Simulation summary

| Compound | Symmetry | System | expt. | Method | Remark | Result |
|---|---|---|---|---|---|---|
| Nb5Ru6Pd | Immm | - | - | vdW-DF2 | - | density of electronic states g(E) within roughly 0.4 eV on either side of the Fermi level 0.816 states/eV per atom |
| HfTi3Rh4Si4 | Pm | - | - | DFT-PBEsol | - | longitudinal wave speed cL in a polycrystal 6.450 km s⁻¹; isotropic aggregate VS 3.515 km s⁻¹; Debye temperature ΘD from the average sound velocity 479.2 K |
| Al3Cu2Sr | P6/mmm, #191 | - | - | PET-OMAD-S (machine-learned potential) | - | volume per atom 17.6 Å^3/atom |
| WNbTa2Se8 | Pmm2, #25 | substitutional P on the Se site (next to 1 Ta and 2 W), 1/16 substitution | - | rVV10 | - | density of electronic states g(E) within roughly 0.4 eV on either side of the Fermi level 0.599 states/eV per atom |
| Rb2OsF6 | P-3m1 | neutral Rb vacancy, 27-atom cell | - | MS-B86bl | - | density of electronic states g(E) within roughly 0.4 eV on either side of the Fermi level 0.327 states/eV per atom; degree of spin polarisation around EF -99.78 %; net spin magnetization integrated over the cell 6.999 μ_B |
| Rb5KAsBi | P3m1 | - | - | DFT-PBEsol | - | volume per atom 45.2 Å^3/atom |
| Ag4PdSr | F-43m, #216 | neutral Pd-on-Ag antisite defect, calculated in a cell of 24 atoms | - | SOGGA | - | density of electronic states g(E) within roughly 0.4 eV on either side of the Fermi level 0.304 states/eV per atom |
| InGa3Te2Se2 | Cm | sheet, 1 layer | - | MS0 | doubtful | electron affinity 4.32 eV |
| WNbS3Te | Pm, #6 | neutral vacancy on the W sublattice, calculated in a cell of 36 atoms | - | DFT-r2SCAN | - | density of electronic states g(E) within roughly 0.4 eV on either side of the Fermi level 0.445 states/eV per atom |
| rhombohedral β-CuCNS | - | substitutional B on the C site, 1/13 substitution | - | DFT-r2SCAN | - | lattice constant a 3.778 Å; c lattice constant 16.42 Å; average distance from the dopant atom to the nearest neighboring atom 1.261 Å; atomic volume change ΔΩ/Ω0 -0.230 % |
| MoW2NbB4 | Amm2, #38 | substitutional Ga on the B site (site 1 of 3), 1/12 substitution | - | DFT-r2SCAN | doubtful: two programs disagree under PBEsol | mean distance between the dopant and its 2 nearest neighbours 2.097 Å |
| PtCo2Fe (100) surface | I-4m2, #119 | 5.4 Å thick | - | DFT-HSE06 | - | net magnetic moment μ 1.95 Bohr magnetons per atom |
| Ru3Ti2Sc | P4/mmm, #123 | neutral Ti-on-Ru antisite defect (next to 6 Ru, 4 Sc and 4 Ti), calculated in a cell of 54 atoms | - | r²SCAN+SOC | - | density of electronic states g(E) within roughly 0.4 eV on either side of the Fermi level 0.439 states/eV per atom |
| CaB2N3H13 | P21/c, #14 | substitutional C on the N site (site 3 of 3), 1/12 substitution | - | r²SCAN+D3(BJ) | - | energy of substitution 2.94 eV |
| Co5W (10-10) surface | P-62m, #189 | 3.8 Å thick | - | DFT-HSE06 | - | calculated E_gap 0.00 eV |
| InSiTe3 | P-31m, #162 | substitutional Bi on the In site, 1/6 substitution | - | vdW-DF | doubtful: it includes the strain energy of another functional's geometry | energy of substitution 0.17 eV |
| Al2Rh4FeMn | P4/mmm, #123 | substitutional Mg on the Mn site, 1/4 substitution | - | BEEF-vdW | doubtful: it includes the strain energy of another functional's geometry | energy of substitution -0.54 eV |
| AlMn2Cr | P4/mmm, #123 | neutral vacancy on the Cr sublattice, calculated in a cell of 32 atoms | - | DFT-PBEsol | doubtful | density of electronic states g(E) within roughly 0.4 eV on either side of the Fermi level 0.884 states/eV per atom; degree of spin polarisation around EF -45.60 %; net spin magnetization integrated over the cell 12.64 μ_B; largest local magnetic moment (spin contribution) 1.593 μ_B |
| wurtzite GaP (11-20) surface | P63mc, #186 | 5.7 Å thick | GaP (F-43m): ionisation energy = 5.86 eV | DFT-PBEsol | - | ionization potential 5.68 eV |
| Al2GaCa2 | C2/m, #12 | neutral vacancy on the Al sublattice (4-fold site), calculated in a cell of 30 atoms | - | r²SCAN+SOC | - | density of electronic states g(E) within roughly 0.4 eV on either side of the Fermi level 0.466 states/eV per atom |
| Al5Ag4 (100) surface | P-1, #2 | 12.1 Å thick | - | MACE-MPA-0 (machine-learned potential) | - | surface energy γ 0.83 J m-2 |
| SnGaBa2As (010) surface | P21/m, #11 | 6.9 Å thick | - | PET-MAD-S 1.6 (machine-learned potential) | - | surface energy γ 0.71 J m-2 |
| triclinic CaGe2O5 | - | substitutional H on the O site (site 1 of 5), 1/20 substitution | - | DFT-PBEsol | doubtful: the moment doesn't fit the electron count, so bands are partly filled on this k-mesh | net spin magnetization integrated over the cell 0.712 μ_B; largest local magnetic moment (spin contribution) 0.078 μ_B |
| SnSiGe2 | C222, #21 | neutral vacancy on the Si sublattice (site 1 of 2), vs. pure elements, 24 atoms/cell | - | DFT-HSE06 | doubtful: it includes the strain energy of another functional's geometry | formation energy 2.98 eV |